First-principles data

A surface Ir atom (bonded to 9 Ir, and to Cl and W of the adsorbate; 0.1 Å above the adsorbate-free surface's top heavy atom; one of 2 alike) beside the adsorbed product of the step WCl4* → WCl3* + Cl* (earlier: WCl5 dissociates at its bond to Cl) on clean Ir(111) (adsorbed at an areal density of 0.98/nm²) was studied in PBEsol ΔSCF on r2SCAN+rVV10 geometries (remark: its lab check passed, but had no case like this; the product may have lower forms), where its Ir 4f7/2 core-level binding energy relative to EF (calibrated against one experimental peak) equals 60.53 eV and its iridium 4f7/2 core-electron binding energy shift (ΔCEBE) from the same level in the substrate equals -0.28 eV.